With LDA, we obtain for a parallel bilayer of BN in Ab Ab stacking (at +1% biaxial strain, sites lettered from the bottom, anions in capitals) (remark: not checked against measurements) an energy relative to Ab Bc stacking of 27.52 meV per unit cell and an interlayer spacing between the facing atomic planes of 3.591 Å.